## Al₃₁Bi₁₆P₁₆W (C2)
HSE06 hybrid DFT results
calculated bandgap: 0.63 eV

## CaAs2P (P-1)
HSE06 hybrid DFT results
calculated bandgap: 0.26 eV